Within PBEsol ΔSCF on r2SCAN+rVV10 geometries, an O atom (in H2O; bonded to 2 H, and to Rh of the surface) of reacted H2O2 (split into O (on Rh) and H2O (on Rh)) on pristine Rh(111) (adsorption density 1.01 nm⁻²) (remark: not checked against measurements; other products may be lower) is found to have a core-level O 1s binding-energy shift (relative to O bonded to H and O in gaseous H2O2, after adding the adsorbate-free surface's work function) of -2.67 eV.